1. C2H5 adsorbed on Ru(0001) precovered with 5.9 CH3 per nm², 1.02 nm² cell: rev-vdW-DF2 net atoms-in-molecules (AIM) charge of the adsorbate -0.26 e, ΔΦ_ads 0.21 eV, maximum harmonic vibrational wavenumber of the adsorbate 3004 cm-1
2. reactant complex (RC) for the ligand-exchange reaction NbHF4 + BH3 → NbH2F3 + BH2F in the gas phase, singlet: PBE0-D3(BJ)//ωB97X-D3(BJ) (remark: not checked against measurements) H − H(separated reactants) at 298 K -126.0 kJ mol⁻¹